BaNiO2 (Cmcm), +2.4% biaxial strain in the (100) plane by DFT (LDA) → electron effective mass 1.32 m_e
LiHg2TlSe4 (I-42m) by DFT-HSE06 → volume 28.4 Å³/atom
WSn2O6 (P42/mnm) by DFT-PBEsol (remark: doubtful) → extinction coefficient at 589 nm 1.178
BeCu2PbSe4 (Ama2), +1.5% shear strain between [010] and [001] by DFT-r2SCAN → density of states within about 0.4 eV of the Fermi level 0.402 states/eV per atom, energy relative to the unstrained cell 0.441 meV/atom, shear stress 0.388 GPa
ZrNiGe (Pnma) by OFR2 → density of states within about 0.4 eV of the Fermi level 0.471 states/eV per atom
CoPt6Pd5 (Cmmm) by EAM (force field) → bulk modulus 270 GPa
InAl4P4N (Imm2) by DFT-r2SCAN → bulk modulus 99 GPa
NbTaAl (P63/mmc) by DFT-PBEsol → density of states within about 0.2 eV of the Fermi level 0.690 states/eV per atom, shear modulus (Hill average) 66.65 GPa, Young's modulus (Hill average) 177.7 GPa, elastic constant C11 277.6 GPa, elastic constant C12 164.1 GPa, elastic constant C13 82.56 GPa